Calculated properties

crystal, system, method, remark, result
single chlorine adatom on a bare GaAs(110) surface, -, HSE06//r2SCAN+rVV10, the same calculation in r2SCAN+rVV10 missed its lab check on barriers; the program warned about an electronic state, hopping diffusion barrier in the easiest direction 0.554 eV; hopping diffusion barrier in the second easiest direction 0.937 eV
Mn diffusion along the Σ3 (112)[1-10] symmetric tilt grain boundary in fcc Cu, -, PBEsol, the same calculation in r2SCAN missed its lab check, migration barrier of the pair of substitutional Mn and a vacancy on Cu sites (along [1-10]) 0.57 eV; migration barrier of the pair of substitutional Mn and a vacancy on Cu sites (along [11-1]) 0.83 eV; migration barrier of the Mn interstitial or interstitialcy (along [1-10]) 0.77 eV; migration barrier of the Mn interstitial or interstitialcy (along [11-1]) 0.78 eV
β-Si3N4(0001) with respective NH2 and NH surface densities of 6.0 and 6.0 nm⁻², "reaction N-H* + N-Sn(NMe2)3* → (N)2Sn(NMe2)2* + HNMe2 (later ligand exchange; following N-H* + Sn(NMe2)4 → N-Sn(NMe2)3* + HNMe2; the grafted Sn is bonded to one NH of the surface), slab area 1.50 nm² per cell", r2SCAN+rVV10, not checked against measurements; may be largely strain, "reaction energy (to the separated products) 0.59 eV; reaction energy (to the adsorbed products, before desorption) 0.23 eV; desorption energy of the gaseous product 0.36 eV"
the reactant complex of the gas-phase protolysis TiF4 + CH3CH2OH → Ti(CH3CH2O)F3 + HF, singlet, PW6B95-D3(BJ)//ωB97X-D3(BJ), not checked against measurements, enthalpy at 298 K relative to the separated reactants -58.7 kJ/mol
cubic strontium titanate, arsenic substituting for oxygen, HSE06, -, "distance from the As atom to its nearest neighbour, O (charge +7) 1.68 Å; displacement of the As atom from the lattice site (charge +7) 1.18 Å; displacement of the As atom from the lattice site (charge +5) 1.97 Å"
c-boron nitride, "boron-on-nitrogen antisite defect, charge -1, spin 1/2, about C3v symmetry, nucleus: B with 3 N at 1.57 to 1.59 Å and 1 B at 1.60 Å, 1.6 Å from the atom with the most spin, mean of 3 alike", r2SCAN on HSE06 geometries, -, quadrupole coupling eQVzz/h of ¹¹B -2.71 MHz; net spin on the atom (in its Voronoi cell) 0.022 electrons
Al substituting for Ta at the (10-12) twin boundary in WC-type TaN, "substituting on the most compressed Ta site, one solute atom per 0.69 nm²", r²SCAN, not checked against measurements, segregation energy from a substitutional site in bulk TaN (negative if bound) 0.15 eV
beta-gallium oxide, "cadmium substituting for gallium, Ga site with O coordination number 6 and average bond distance 2.00 Å, supercell moment 2 μB for charge +1, 1 μB for charge 0", r²SCAN, this method missed its lab check, transition level above valence band (+1/0) 0.05 eV; transition level below conduction band (+1/0) 2.97 eV